DFT results

r2SCAN+rVV10 gives KAm2Cl6 (P-31m) a states at Fermi level with spin-orbit coupling of 1.14 per eV per atom.
r2SCAN+rVV10 gives Y6Si2BiTe3 (C2/m) a states at Fermi level with spin-orbit coupling of 0.21 per eV per atom.